First-principles data

Crystal, Case, Functional, Remark, Mean harmonic wavenumber weighted by IR intensity [1/cm]
"bare Si(100), with buckled dimers (p(2×2))", "band of the umbrella of CH3 bonded to Si (3 modes per cell) at the reacting site after the step SiMe3Cl → SiMe3* + Cl*, 1.2 nm² cell", PBEsol, the product may have lower forms, 1195